PBE gives ZnSnO2 in Pm (+1.5% biaxial strain in the (001) plane) an energy relative to the unstrained cell of 1.524 meV/atom and a mean in-plane stress, positive in tension of 1.145 GPa.
MEAM (force field) gives orthorhombic Fe3Mn2 in Fmmm (+1.2% axial strain in the [010] direction) an energy relative to the unstrained cell of 1.003 meV/atom and a uniaxial stress, positive in tension of 2.243 GPa.
MEAM (force field) predicts that wurtzite aluminum nitride in P6_3mc (+1% (0001) biaxial strain, out-of-plane dimension fixed) has an energy relative to the unstrained cell of 3.367 meV/atom and a mean in-plane stress, positive in tension of 5.030 GPa.
PET-OMAD-S (machine-learned potential) predicts that monoclinic ZnMg5O6 in C2/m (under biaxial strain of +1.2% in the (001) plane) has an energy relative to the unstrained cell of 2.526 meV/atom and a mean in-plane stress, positive in tension of 3.497 GPa.
LDA gives monoclinic SrBaTe2O6 in Pm (under biaxial strain of +2% in the (001) plane) an energy relative to the unstrained cell of 4.401 meV/atom and a mean in-plane stress, positive in tension of 2.234 GPa.
PBE gives trigonal Al2GaPAs2 in P3m1 (under biaxial strain of +0.75% in the (0001) plane) an energy relative to the unstrained cell of 1.204 meV/atom and a mean in-plane stress, positive in tension of 1.172 GPa.
SevenNet-0 (machine-learned potential) gives defect chalcopyrite CdAl2Se4 in I-4 (+2.4% biaxial strain in the (001) plane, other dimensions held) an energy relative to the unstrained cell of 5.932 meV/atom and a mean in-plane stress, positive in tension of 1.435 GPa.
PET-MAD-S 1.6 (machine-learned potential) gives a nanosheet of Sb8Se6Te5S (in-plane εxx = εyy = +2%) an energy relative to the unstrained cell of 2.741 meV/atom and a mean in-plane stress, positive in tension of 0.905 N/m.